Calculations on the As–Cl complex (AsSi–ClC) in 4H-SiC (polytype 4H, total charge Q = 0, local symmetry Cs) with RPBE at r2SCAN's lattice yield a mean distance from Cl to 2 Si neighbours (for the defect's Cl) of 2.234 Å.